When Pr2Pd2Pb [P4/mbm] is calculated with r²SCAN, the incompressibility is 80 GPa.
We ran r²SCAN on intermetallic LaMg4Ag [#51] and found that its incompressibility is 46 GPa.
We ran r²SCAN+rVV10 on PdF2 (palladium(II) fluoride) [#14] and found that its incompressibility is 40 GPa.
We ran r²SCAN on intermetallic YScPdCu [#216] and found that its incompressibility is 95 GPa.
When Pb2VO2F5 [#2] is calculated with r²SCAN, the incompressibility is 56 GPa.
We ran r²SCAN on the barium lanthanum nickel germanide BaLaNi2Ge4 [#38] and found that its incompressibility is 82 GPa.
We ran r²SCAN+rVV10 on the lanthanum platinum telluride La2Pt2Te [#127] and found that its incompressibility is 89 GPa.
When intermetallic Mg14CuGa [#187] is calculated with r²SCAN, the incompressibility is 44 GPa.